Calculated properties

The (10-10) surface of YbZnPb (space group P63mc) (8.1 Å film) was studied in GAM, where its vacuum work function equals 3.89 eV. Mg4IrCu (space group P4/mmm) was studied in GGA-PBEsol, where its lowest Γ-point phonon frequency excluding acoustic modes (imaginary reported as negative) equals 62.00 cm⁻¹. ZnLiPO4 (space group I-4, No. 82) was studied in vdW-DF3-opt1, where its me* equals 0.55 m0. A sheet of ScBi2SbTe6 (space group Pm) (2 layers) was studied in DFT-LDA (remark: doubtful), where its IP equals 5.55 eV. Within HSEsol, the (001) surface of Hf4NbN4 (space group I4/m) (6.8 Å film) is found to have a vacuum work function of 3.01 eV. Within vdW-DF-cx, a (100)-oriented surface of FeMnGe (space group Pnma, No. 62) (film thickness 12.8 Å) (remark: doubtful: it includes the strain energy of another functional's geometry) is found to have a γ_surf of 2.57 J m-2. Within GGA-PBEsol, a (010)-oriented surface of HgSbTeI (space group Cm, No. 8) (film thickness 10.6 Å) is found to have a γ_surf of 0.37 J m-2. The (11-20) surface of CdHgTe2 (space group P3m1) (4.6 Å film) was studied in HSE03, where its theoretical direct gap Eg,dir equals 2.420 eV. Within GGA-PBEsol, SnIn2Br2I2 (space group C2/m, No. 12) is found to have a bulk elastic modulus of 18 GPa. Within r²SCAN, C substituting for H in a sheet of LuHCl (1 in 8) is found to have a ΔE_sub of 1.60 eV. Within r²SCAN, a (100)-oriented surface of wurtzite-derived Mg2SbN3 (film thickness 15.4 Å) is found to have a theoretical direct gap Eg,dir of 1.988 eV. Within r²SCAN, neutral interstitial C in ZnIr7 (space group Fm-3m, No. 225) (Ir-rich limit, 32-atom supercell) (remark: doubtful) is found to have an E_f of 1.52 eV. In6MnZr3 (space group Pm, No. 6) was studied in r²SCAN, where its V/N equals 21.6 Å³ per atom. Within r²SCAN, Sn2Ga3CuCa3 (space group P-62m, No. 189) is found to have a V/N of 22.7 Å³ per atom. Mg7PTe8 (space group P1, No. 1) (middle pair) was studied in DFT-LDA (remark: doubtful: a label or description may not fit the structure that was computed), where its defect pairing energy (negative when pairing is favourable) equals -1.041 eV. The (010) surface of Zr5C4N (space group Immm) (9.3 Å film) was studied in SG4, where its vacuum work function equals 3.40 eV. Within HSE, TiSrBa5O8 (space group Immm, No. 71) is found to have an avg. distance from Ba to its 6 NNs of 2.686 angstrom. Within rev-vdW-DF2, Au at the Ga position in AlGaCuHf (space group Pmmm, No. 47) (1 of 8 replaced) is found to have a mean density of states in a window of roughly ±0.4 eV centred on EF of 0.401 states/eV per atom. A neutral Ru-site vacancy in Ru3WGe4 (space group R3, No. 146) (supercell size: 32 atoms) was studied in AM05, where its mean density of states in a window of roughly ±0.4 eV centred on EF equals 0.608 states/eV per atom. Pt substituting for Pd (9-fold site) in CaPd4Ga6 (space group P-6m2) (1 in 12) was studied in GGA-PBEsol, where its mean density of states in a window of roughly ±0.4 eV centred on EF equals 0.361 states/eV per atom. A (101)-oriented surface of Sn2Ni4Ca (space group I4/mcm, No. 140) (film thickness 8.1 Å) was studied in r²SCAN, where its γ_surf equals 1.37 J m-2. Li3La3Sb4 (space group I-43d, No. 220) was studied in r²SCAN, where its heat of formation equals -1.05 eV/atom. Within GGA-PBEsol, MoNbN2 (space group P6_3/mmc, No. 194) is found to have a heat of formation of -0.98 eV/atom. Ca2SrTe3 (space group P-3m1, No. 164) was studied in GGA-PBEsol, where its Debye temperature derived from elastic moduli equals 234.7 K.